## SrAg3Au (space group Cmcm)
r2SCAN results
silver 4d occupation number per atom: 9.9
centroid of the occupied Ag 4d PDOS (E_F = 0): -4.81 eV
gold 5d occupation number per atom: 9.8
centroid of the occupied Au 5d PDOS (E_F = 0): -4.60 eV